First-principles data

[DFT-r2SCAN] monoclinic ordered Mg0.25Hg0.25Zn0.5Se0.5S0.5 (space group Cm, monoclinic): formation enthalpy = -0.88 eV per atom